Computed values

| Compound | Theory | Spin moment of ruthenium [μ_B] |
|---|---|---|
| K2NiF4-type Sr2RuO4 | r²SCAN+D3 | 1.09 |